DFT results

## Ta2TiO6 (P42/mnm), (001) surface, 8.9 Å film
r²SCAN results
E_vac − E_CBM: 3.58 eV

## Ba4SSe3 (R-3m), (11-20) surface, 4.6 Å film
HISS results
E_vac − E_CBM: 1.46 eV

## MgIn2Se4 (I-42m), (101) surface, 15.5 Å film
r²SCAN results
E_vac − E_CBM: 4.78 eV

## (001)-oriented GdBiO4 surface (P21/c), 7.7 Å film
r²SCAN results
E_vac − E_CBM: 5.24 eV

## (110)-oriented CdSbO2Cl surface (P21/m), 6.6 Å film
GGA-PBEsol results
E_vac − E_CBM: 3.72 eV

## Zr2S3Se (Pmn21), nanosheet, 2 layers
mBEEF results
remark: doubtful
E_vac − E_CBM: 5.45 eV

## HMnCl3, In_{Mn} defect in a sheet, 1 in 6
HSE12 results
remark: not the ground state; doubtful
E_vac − E_CBM: 4.55 eV

## Re2SSe3 (P-1), nanosheet, 2 layers
HISS results
E_vac − E_CBM: 4.00 eV

## (010)-oriented BaI4 surface (P-1), 15.7 Å film
HSE results
E_vac − E_CBM: 4.15 eV

## (11-20)-oriented Cs2PbF6 surface (P-3m1), 9.6 Å film
GGA-PBEsol results
E_vac − E_CBM: 4.79 eV

## (101)-oriented Cu2ZrF8 surface (I422), 4.7 Å film
r²SCAN results
E_vac − E_CBM: 5.98 eV

## (100)-oriented BeCu2Br4 surface (I-42m), 8.4 Å film
SCAN+rVV10 results
E_vac − E_CBM: 3.17 eV

## (010)-oriented Sc2Te3 surface (Immm), 14.4 Å film
HISS results
E_vac − E_CBM: 4.16 eV

## Sb3AsS6, neutral As-on-Sb antisite (3-fold site) in a sheet, 40-atom cell
MS-B86bl results
remark: doubtful
E_vac − E_CBM: 4.23 eV

## W2SeTe3 (Cm), nanosheet, 4 layers
HSE results
remark: doubtful
E_vac − E_CBM: 3.37 eV

## (11-20)-oriented HgInPSe surface (R3m), 12.6 Å film
r²SCAN results
E_vac − E_CBM: 4.55 eV